First-principles data

- GaAs (gallium monoarsenide), Coᵢ defect, defect charge +1, spin moment 2 μB, concentration 1·10²⁰ cm⁻³, neglecting scattering by free electrons and holes: PBEsol (partly with r2SCAN force constants) + T-matrix and Boltzmann transport (remark: the same calculation in r2SCAN missed its lab check on dopants that give free carriers; the defect's scattering is probably a little low; leaves out scattering by the defect's spin or reorientation) lattice contribution to the thermal conductivity at 200 K 34.7 W/m-K, lattice contribution to the thermal conductivity at 400 K 18.5 W/m-K, lattice contribution to the thermal conductivity at 600 K 12.5 W/m-K
- Co [P63/mmc], step along [-12-10] on the (10-10) surface, unreconstructed, terrace ending in a close pair of planes, one layer high, from the vicinal (20-21) surface with terraces 7.9 Å wide, lowest-energy edge termination in PBEsol, whose least coordinated atom is Co with 8 neighbours, mean over the Co atoms with 8 neighbours within 2.92 Å: DFT-PBEsol displacement u⊥ from the bulk lattice site (normal to the vicinal plane, positive outwards) -0.08 Å, average relative bond-length change Δd/d_bulk -1.1 %, mean energy of the filled d states (EF set to zero) -2.02 eV, atomic moment μat 1.75 Bohr magnetons
- H/Ge(110) (H-capped everywhere but the reacting site), band of the antisymmetric stretch of H bonded to B and Ge (one mode per cell) at the reacting site after the step B2H6(g) → BH3* + BH3(g) (at two bonded surface atoms (bare Ge and bare Ge)), slab model with a cell area of 1.4 nm²: r2SCAN+rVV10 (remark: not checked against measurements; the product may have lower forms) infrared band strength per cell for out-of-plane polarisation 26 km/mol
- amorphous Ga-Zn oxide (Ga:Zn = 2:1), O atom (bonded to 3 Ga and 1 Zn; to 2 Ga and 1 Zn without the defect; 3.80 Å from the defect) at an O vacancy holding two H (charge 0; as two H on metals; the missing O was bonded to 2 Ga and 1 Zn; nearest metals Ga at 2.0 Å, Zn at 2.0 Å, Ga at 2.3 Å, Ga at 3.2 Å and Ga at 3.2 Å): LAK on r2SCAN geometries (remark: such values missed their lab check; a learned potential made the glass) electric quadrupole coupling constant C_Q of the O-17 nucleus 2.09 MHz
- (101) face of α-cristobalite (SiO₂) bearing 4.9 single silanols (≡Si–OH) per square nanometre, reaction Ta-O-H* + SiCl4 → Ta-O-SiCl3* + HCl (next cycle's ligand exchange; following O-H* + TaCl5 → O-TaCl4* + HCl and then O-TaCl4* + H2O → O-TaCl3(OH)* + HCl and then O-TaCl3(OH)* + H2O → O-TaCl2(OH)2* + HCl and then O-TaCl2(OH)2* + H2O → O-TaCl(OH)3* + HCl and then O-TaCl(OH)3* + H2O → O-Ta(OH)4* + HCl; the grafted Ta is bonded to one O and one OH of the surface), computational cell spanning 1.63 nm^2: r2SCAN+rVV10 vibrational zero-point contribution to the energy barrier from the adsorbed state -0.01 eV, ΔE_ZPE of the TS, referenced to infinitely separated reactants 0.01 eV, ΔZPE of adsorption prior to reaction 0.02 eV, ΔE_ZPE of reaction, separated products minus separated reactants -0.11 eV
- pristine monoclinic HfO₂(1̄11), N atom (in C2H6N; bonded to 2 C, and to Hf of the surface; N-C 1.45 to 1.46 Å, N-surface Hf 2.14 Å) of the adsorbed product of the step Hf(NMe2)3* → Hf(NMe2)2* + NMe2* (earlier: Hf(NMe2)4 dissociates at its bond to NMe2), coverage 0.76 × 10¹⁴ cm⁻²: HSE06 ΔSCF on r2SCAN+rVV10 geometries (remark: not checked against measurements; the product may have lower forms) N 1s binding energy shift relative to N bonded to 2 C and one Hf in gas-phase TDMAH -0.84 eV
- isolated Pb adatom on Ta(110): r2SCAN+rVV10 (remark: this method missed its lab check on metal adatoms) atomic adsorption energy with respect to the isolated atom (negative means binding) -4.023 eV
- Al_Mg-doped MgZnO₂ (Pmc21) at 12.5% site fraction, 2.6×10²¹ Al/cm³, non-SOC calculation, ordered alloy host at its undoped r2SCAN lattice constants, periodic neutral impurity array: LAK on r2SCAN geometries (remark: not checked against measurements) penetration of the Fermi level into the conduction band 1.547 eV
- amorphous In-Ga-Zn oxide (In:Ga:Zn = 1:4:1), Ga atom (bonded to 4 O; 3.77 Å from the defect) at interstitial H (charge -1; as a hydroxyl; nearest metals Zn at 2.4 Å, Ga at 2.4 Å, Ga at 2.4 Å, Ga at 2.5 Å and Ga at 2.7 Å): LAK on r2SCAN geometries (remark: such values missed their lab check; a learned potential made the glass; metals trap two of the electrons, and in HSE06 such forms are almost never as stable as charge +1; includes a lasting rearrangement of the glass) gallium-71 quadrupolar coupling C_Q -11.0 MHz
- the reaction H2* → 2 H* on Si-terminated IrSi(011) (axes b < a < c) precovered with 7.6 Si per nm², 1.57 nm² cell: rev-vdW-DF2 (remark: this method missed its lab check on clean surfaces' barriers) energy barrier for the surface reaction from the adsorbed initial state 0.32 eV, reverse barrier referenced to the products adsorbed separately 1.23 eV, Ea,app (from the gas-phase reactant) 0.24 eV
- clean InP(110), O atom (bonded to Ru, and to In of the surface; one of 2 alike) of intact adsorbed RuO4, coverage 0.68 × 10¹⁴ cm⁻²: r2SCAN on r2SCAN+rVV10 geometries (remark: partly dissociated, with a bond stretched by over 18%; at best metastable, as a reacted form is lower; less sure, as electrons probably drifted into a level that the hole pulls down) Bader charge of O with the core hole (hole charge included) -0.60 e, screening electrons gained by the adsorbate with the core hole (Bader count, which overstates charge transfer) 0.56
- Cu₃Sn intermetallic [Pmmn], D0a, axes ordered b < c < a, shear system (010)[100] with the remaining five stress components relaxed: DFT (r2SCAN) shear stress based on instantaneous area at a shear strain γ of 19.2% 5.71 GPa, shear stress based on instantaneous area at a shear strain γ of 21% 5.42 GPa
- regular Si–Si bond with a single additional Cl atom, near the SiO₂/Si-strained Si₀.₇₅Ge₀.₂₅(001) interface, d_int = 1.6 Å (in Si₀.₇₅Ge₀.₂₅, from interface #1): hybrid DFT (HSE06) (remark: one site in one model; the passivant doesn't stay bonded at the defect; the defect moves or rebonds away from this site; its depth differs with its charge; this method missed its lab check) +1/0 trap level above the Si₀.₇₅Ge₀.₂₅ valence band edge 0.08 eV, 0/-1 trap level above the Si₀.₇₅Ge₀.₂₅ valence band edge 0.46 eV
- alpha-Al2O3 [R-3c], Cd on Al's site, charge 0, spin 1/2, about C1 symmetry, nucleus: O with 3 Al at 1.83 to 1.97 Å and 1 Cd at 2.03 Å, 4.11 Å from the atom with the most spin: DD-PBE0 on HSE06 geometries ¹⁷O isotropic hyperfine coupling constant -32.1 MHz, ¹⁷O dipolar hyperfine coupling T (A∥ = a_iso + 2T) -38.6 MHz, ¹⁷O quadrupolar coupling constant CQ -4.48 MHz, N↑ − N↓ in the atom's Voronoi cell 0.221 electrons
- N₂H₄ on Ru(0001) + 3.1 Me-amd/nm² precoverage, 1.59 nm² cell, Me-amd: N,N'-dimethylacetamidinate: optB88-vdW//rev-vdW-DF2 (remark: the same calculation in rev-vdW-DF2 missed its lab check on clean surfaces) adsorption energy E_ads (negative = bound) -0.72 eV
- gaseous CoMe(CO), name: carbonyl(methyl)cobalt: binary-encounter-Bethe (BEB) theory on G0W0 levels//ωB97X-D3(BJ) (remark: not checked against measurements) peak total electron-impact ionisation cross-section 10.7 Å², electron energy E_max at peak ionization cross section 88 eV
- TiTaN2 [I41/amd], neutral N vacancy, removed N referred to the pure element: PBEsol on rescaled r2SCAN geometries (remark: not checked against measurements; the real crystal is probably full of vacancies, unlike this ideal one) E_form 2.63 eV
- SF₆ adsorbed on the clean La₂O₃(0001) surface of the hexagonal phase, non-dissociative adsorption, θ = 0.83 nm⁻²: HSE06-D3//r2SCAN+rVV10 (remark: not checked against measurements; at best metastable, as a reacted form is lower in r2SCAN+rVV10) adsorption energy (negative if bound) -0.34 eV
- breaking of the Si-P bond of SiF₃-PH₂ by H2O in water, with SiF₃-PH₂ as a cluster model of P-doped silicon, neat H₂O, associative path, 3 added explicit H₂O: ωB97M-V/C-PCM//B3LYP-D4 (remark: this method missed its lab check) Gibbs free energy of activation ΔG‡ at 25 °C for the greatest climb from the reactants or any previously reached minimum 51.5 kJ/mol, log10 of the per-bond transition state theory rate in s⁻¹ at 25 °C in pure H2O 3.8
- gaseous C6H20N4Si (SMILES CN(C)N[Si](C)(C)NN(C)C), from the crystal with space group P-1, 2 formula units per primitive cell: rev-vdW-DF2 lowest vibrational frequency in the harmonic approximation 14 cm-1
- atomic B adsorbate/Ir(100) system: rev-vdW-DF2 net adsorbate charge (Bader partitioning of the electron density) 0.20 e, adsorption-induced work function change at a coverage of one adsorbate per 1.19 nm² 0.03 eV, wavenumber of the stiffest harmonic adsorbate mode 550 cm-1
- 4H-carborundum [P6₃mc], Au_Si defect, 4H polytype, charge 0, spin 3/2, on the hexagonal site of Si, about C3v symmetry, nucleus: C with 3 Si at 1.85 Å and 1 Au at 2.13 Å, 2.13 Å from the atom with the most spin: DD-PBE0 on HSE06 geometries A_iso(¹³C) 12.7 MHz, ¹³C anisotropic hyperfine parameter b (A∥ = a + 2b) 10.1 MHz, N↑ − N↓ in the atom's Voronoi cell 0.369 electrons
- β-Si₃N₄(0001) covered with NH₂ (6.0 nm⁻²) and NH (6.0 nm⁻²), band of the symmetric N-C stretch of CH3 bonded to N (3 modes per cell) at the reacting site after the step N-H* + Hf(NMe2)4 → N-Hf(NMe2)3* + HNMe2, slab model with a cell area of 1.5 nm²: r2SCAN+rVV10 (remark: such values missed their lab check in r2SCAN+rVV10; the product may have lower forms) minimum harmonic wavenumber among the band's modes 962 cm-1, ω_harm (highest mode of the band) 997 cm-1
- MFM capacitor at V = 0 (film: Pca21 Hf₀.₅Zr₀.₅O₂ (001), both electrodes: IrO₂ (100) with O termination), 10 cation planes thick, ordered alloy, rutile IrO2 strained to fit the film, abrupt single-domain model, polarization counted from cubic fluorite: spin-polarized r2SCAN+rVV10 on geometries relaxed without spin (remark: the same calculation in HSE06 missed its lab check; the film became distorted at an interface) electron injection barrier at the electrode from which the polarization points away 3.64 eV, electron SBH at the interface on the head side of the polarization vector 1.61 eV, Schottky barrier for holes ΦBp (P away from the contact) 0.95 eV, EF − EV at the interface that the polarisation points towards 2.97 eV
- BAs (boron monoarsenide) [F4̄3m], uniaxial strain ⊥ (110), zero transverse strain: DFT (r2SCAN) strain energy at 18% tensile strain 309.3 meV atom⁻¹, strain energy at 21% tensile strain 393.0 meV atom⁻¹, strain energy at 24% tensile strain 479.0 meV atom⁻¹, strain energy at 27% tensile strain 565.3 meV atom⁻¹, strain energy at 30% tensile strain 650.0 meV atom⁻¹
- amorphous InGaZnO4 (cooled at 3 K/ps), O atom (bonded to 2 In, 1 Ga and 1 Zn at 1.86 to 2.30 Å), defect-free, quenched sample 6: LAK on r2SCAN geometries (remark: such values missed their lab check; a learned potential made the glass) electric quadrupole coupling constant C_Q of the O-17 nucleus -2.96 MHz
- HfO2/SiO2 on Si(110), Hf atom (bonded to 6 O at 1.97 to 2.34 Å and 1 H at 2.03 Å; bonded to the added H; 1.2 Å into the amorphous HfO2 from the SiO2/HfO2 interface nearest the channel's lower face) at interstitial H (charge -1; 0.6 Å into the amorphous SiO2 from the SiO2/HfO2 interface nearest the channel's lower face) in a stack: HSE06 ΔSCF (remark: atoms' shifts narrowly missed their lab check; one small model of the interface; a final state kept from drawing electrons into an empty level; the frozen core made Hf's shifts 21% too large in test molecules) Hf 4f core-electron binding energy shift (ΔCEBE), zeroed at the interior average of the amorphous HfO₂ film without the defect -0.64 eV
- substitutional Rh at the Si site 3.4 Å below the Si/Ti-terminated TiSi(210) surface, b shortest, a longest axis (b < c < a): r2SCAN+rVV10 on rescaled rev-vdW-DF2 geometries (remark: the same calculation in rev-vdW-DF2 missed its lab check on pure metals) formation energy of substitutional Rh on the Si site (referenced to the elemental solids) 0.89 eV, segregation energy relative to the equivalent site 5.0 Å below the surface (negative if this site is favored) -0.10 eV
- Al diffusion along the coincidence interface of Cu(111) with Al-terminated wurtzite AlN(0001), 13:9 lattice match, 13.9° rotation, strains of -2.2% and -2.2% in AlN: DFT (r2SCAN) (remark: this method missed its lab check; an idealized interface) segregation energy, E_seg, with respect to the most stable bulk site in Cu (negative for attraction) 0.01 eV
- HfSiO4 [I41/amd], Si on Hf's site next to a vacancy of O, charge +2: DFT (r2SCAN) Bader charge on a single Si atom at 1.3 Å from the defect centre 3.23 e, average net Bader charge of 3 oxygen atoms at a distance of 1.7 Å from the defect centre -1.58 e, Bader charge on a single O atom at 2.5 Å from the defect centre -1.48 e, Bader charge on a single O atom at 2.7 Å from the defect centre -1.57 e, Bader charge on a single Hf atom at 2.9 Å from the defect centre 2.71 e, average net Bader charge of 2 oxygen atoms at a distance of 2.9 Å from the defect centre -1.55 e
- atomic Al adsorbed on Al/Ru-terminated RuAl(110): rev-vdW-DF2 (remark: this method missed its lab check) formation energy with respect to Al(s) -0.88 eV
- single hydrogen atom at an oxygen vacancy site in amorphous In-Al-Zn oxide, cation ratio In:Al:Zn = 3:1:2, averaged over sites: r2SCAN + transition-state theory (remark: a learned potential made the glass; not checked against measurements; in r2SCAN it would probably ionise first at some sites) common logarithm of the jump frequency in s⁻¹, lowest-barrier step from H on a metal to a hydroxyl group, charge +1, 100 °C 1.2, common logarithm of the jump frequency in s⁻¹, lowest-barrier step from H on a metal to a hydroxyl group, charge +1, 250 °C 4.5, common logarithm of the jump frequency in s⁻¹, lowest-barrier step from H on a metal to a hydroxyl group, charge +1, 400 °C 6.5